At the PBE+D3(BJ) level, a sheet of PtSTe [P63mc] (5 layers) shows a density of electronic states g(E) within roughly 0.2 eV on either side of the Fermi level of 0.524 states/eV per atom.
According to PBEsol, the (100) surface of Pt4Pd [C2/m] (12.0 Å film) has a density of electronic states g(E) within roughly 0.2 eV on either side of the Fermi level of 1.786 states/eV per atom.